Simulation summary

Task: estimate the PET-OMAD-S+D3(BJ) (machine-learned potential) result for monoclinic Hf2TiS5Se (space group Cm, no. 8) (+1.5% uniaxial strain along [100]).
Answer: E(ε) − E(0) 0.720 meV/atom and uniaxial stress (tension positive) 0.758 GPa

Task: estimate the DFT-LDA result for cubic NbCo2Zn (space group Fm-3m, no. 225) (-1.2% biaxial strain in the (001) plane).
Answer: net magnetization 0.00 μB per atom

Task: estimate the r2SCAN meta-GGA result for 6H-ZnS (space group P63mc, no. 186).
Answer: lowest Γ-point phonon frequency excluding acoustic modes (imaginary reported as negative) 43.12 1/cm, average ε∞ 5.419, orientationally averaged refractive index in the long-wavelength limit 2.328 and double refraction (ne − no) 0.008
In experiments on ZnS (phase not stated), the electronic permittivity is 5.13 (single crystal, square of refractive index extrapolated to long wavelength, prism refraction) and the refractive index is 2.368 (single crystal, at 589.3 nm, 300 K). In experiments on ZnS (wurtzite, P63mc), the size of the birefringence is 0.02.

Q: What does r2SCAN meta-GGA give for orthorhombic PtGe2 (space group Pnnm, no. 58)?
A: The λe-ph is 0.447 and the electron MFP at 300 K is 6.895 nm.

Task: estimate the DFT (PBEsol) result for rhombohedral Ta2NbWS6 (space group R3, no. 146).
Answer: electronic density of states near the Fermi level (within about 0.2 eV) 0.549 states/eV per atom, isotropic shear modulus μ (Hill approximation) 60.64 GPa, modulus of elasticity (Hill average) 160.9 GPa, elastic tensor component C11 183.5 GPa, elastic tensor component C12 121.3 GPa and elastic tensor component C13 138.8 GPa

Task: estimate the HSE06 hybrid DFT result for tetragonal Ba3MgAg2 (space group P4/mmm, no. 123) (on the lattice of Ca3MgAg2).
Answer: electronic density of states near the Fermi level (within about 0.2 eV) 0.759 states/eV per atom

Q: What does DFT (PBEsol) give for orthorhombic HfGeO4 (space group Pmmm, no. 47)?
A: The transverse sound velocity vt of the polycrystalline aggregate is 3.649 km s⁻¹ and the Debye temperature from elastic constants is 543.1 K.

Q: What does r2SCAN meta-GGA give for tetragonal BaPt2Cd2 (space group I4/mmm, no. 139) (at 3 GPa) (remark: without LO-TO splitting)?
A: The maximum zone-center phonon frequency (no LO-TO splitting) is 155 1/cm.

Q: What does r2SCAN+D3(BJ) give for monoclinic SiSeSF5 (space group Cm, no. 8)?
A: The mean bond length at the Se site for 4-fold coordination is 2.424 Å and the mean bond length at the S site for 4-fold coordination is 2.470 Å.

Q: What does DFT (PBEsol) give for orthorhombic Ga5AlAs4Sb2 (space group Pmm2, no. 25)?
A: The Debye temperature from elastic constants is 305.6 K.

Task: estimate the TASK result for trigonal TaWSe3Te (space group P3m1, no. 156) (+3% biaxial strain in the (0001) plane, other dimensions held).
Answer: electronic density of states near the Fermi level (within about 0.2 eV) 0.418 states/eV per atom

Task: estimate the HSE06 hybrid DFT result for orthorhombic TiSiO4 (space group Cmmm, no. 65) (+4.5% shear strain between [010] and [001]).
Answer: calculated band-gap energy 2.64 eV